crystal; symmetry; method; remark; mean clamped-ion dielectric constant; n_avg (long-wavelength limit, mean over directions)
Mg5ZnSSe2Te3; Pm, #6; r2SCAN; -; 4.985; 2.233
NaLuBi2O6; R3, #146; GAM; doubtful; 6.240; 2.498